1. SiSn (Pmm2): r²SCAN+rVV10 theoretical energy gap between occupied and unoccupied states 0.000 eV
2. chalcopyrite CuBSe$_2$, Ru at the Cu position, 1 in 8: HSE06 hybrid DFT theoretical energy gap between occupied and unoccupied states 0.000 eV
3. Sb$_4$Se$_3$ (R-3m): HSE06+D3(BJ) theoretical energy gap between occupied and unoccupied states 0.000 eV
4. PdSnSe$_4$ (C2/m), As at the Se position (next to 2 Pd and 1 Sn), 1 in 24: SCAN+rVV10 theoretical energy gap between occupied and unoccupied states 0.000 eV
5. wurtz-stannite AgCd$_2$GaS$_4$, Co at the Ga position, 1 in 4: optB88-vdW theoretical energy gap between occupied and unoccupied states 0.000 eV
6. SnGeSSe (Pm), neutral Sn vacancy (site 3 of 4), 32-atom cell: HSE06 hybrid DFT theoretical energy gap between occupied and unoccupied states 0.000 eV
7. orthorhombic SiSe2 (Ibam), W substituting for Si, 1 in 16: HSE06+D3(BJ) theoretical energy gap between occupied and unoccupied states 1.434 eV
8. Ba2LaTaO6 (R-3), Eu substituting for La, 1 in 4: HSE06 hybrid DFT theoretical energy gap between occupied and unoccupied states 3.647 eV, total magnetization of the cell 6 μB, max. atomic spin moment m$_s$ 5.879 μB
9. ScGa$_3$Al$_2$N$_6$ (P-4m2), neutral Al vacancy, 48-atom cell: HSE06 hybrid DFT theoretical energy gap between occupied and unoccupied states 1.422 eV, total magnetization of the cell 1 μB, max. atomic spin moment m$_s$ 0.407 μB
10. Ga6As5Sb (P3m1), neutral As vacancy (site 2 of 5), 36-atom cell: r2SCAN meta-GGA theoretical energy gap between occupied and unoccupied states 0.000 eV
11. Al$_5$P$_3$AsSb (R3m), N at the As position, 1 in 4: HISS theoretical energy gap between occupied and unoccupied states 0.045 eV
12. strontium molybdate(VI) (P2$_1$/c), vanadium at the Mo position, 1 in 4: HISS theoretical energy gap between occupied and unoccupied states 3.706 eV, total magnetization of the cell 1 μB, max. atomic spin moment m$_s$ 0.815 μB
13. GeTe2 (I-42d), In substituting for Ge, 10% In: DFT (PBEsol) theoretical energy gap between occupied and unoccupied states 0.000 eV
14. Rb$_{12}$In$_{11}$GeAs$_{12}$ (Cm): optB86b-vdW theoretical energy gap between occupied and unoccupied states 0.000 eV
15. In$_2$AlPSb$_2$ (P3m1): HSE06 hybrid DFT theoretical energy gap between occupied and unoccupied states 0.084 eV
16. K2P3 (Fmmm), As substituting for P (8-fold site), 8.33% As: sX-LDA theoretical energy gap between occupied and unoccupied states 0.811 eV
17. AuCr$_4$GaS$_8$ (F-43m): r²SCAN+rVV10 (remark: not the ground state) theoretical energy gap between occupied and unoccupied states 0.140 eV
18. strontium zincate (P3$_1$21), P at the O position, 1 in 18: DD-RSH-CAM theoretical energy gap between occupied and unoccupied states 2.811 eV, total magnetization of the cell 1 μB, max. atomic spin moment m$_s$ 0.400 μB
19. Ga$_9$NAs$_8$ (P31m), neutral H interstitial, 36-atom cell: DFT-LDA (remark: doubtful: the moment doesn't fit the electron count, so bands are partly filled on this k-mesh) theoretical energy gap between occupied and unoccupied states 0.000 eV
20. RbTe (Pbam), Ba at the Rb position, 1 in 16: r2SCAN meta-GGA (remark: doubtful: a missing or small moment may come from starting with too little spin, or none) theoretical energy gap between occupied and unoccupied states 0.000 eV
21. Cd$_3$InAlO$_6$ (R3m), neutral Cd vacancy (site 3 of 3), 33-atom cell: PBE0-1/3 theoretical energy gap between occupied and unoccupied states 1.229 eV, total magnetization of the cell 2 μB, max. atomic spin moment m$_s$ 0.629 μB
22. MoIn$_2$SbO$_8$ (Cmmm), neutral O vacancy (next to 2 In and 1 Sb), 24-atom cell: B3PW91 (remark: not the ground state) theoretical energy gap between occupied and unoccupied states 1.305 eV, total magnetization of the cell 1.992 μB, max. atomic spin moment m$_s$ 0.809 μB
23. CaMn$_2$As$_2$ (P-3m1), Bi at the As position, 1 in 12: AM05 theoretical energy gap between occupied and unoccupied states 0.000 eV
24. GaAl$_5$As$_4$Sb$_2$ (P3m1), neutral As vacancy (site 3 of 4), 48-atom cell: HSE06 hybrid DFT theoretical energy gap between occupied and unoccupied states 0.000 eV